Computed values

gas-phase reaction La(NMe2)3 + H2O → La(NMe2)2(OH) + HNMe2 by ωB97M(2)//PBE0-D3(BJ) (remark: not checked against measurements) → reaction enthalpy at 298 K -72.5 kJ/mol
reaction Ni(iPr-amd)2* → Ni(CH3CH(CH3)NC(CH2)NCH(CH3)CH3)(iPr-amd)* + H* on Ni/Si-terminated NiSi(111), iPr-amd: N,N'-diisopropylacetamidinate by optB88-vdW//rev-vdW-DF2 (remark: this method puts whole depositions too far uphill) → surface reaction energy ΔE, each adsorbate in its own cell -1.11 eV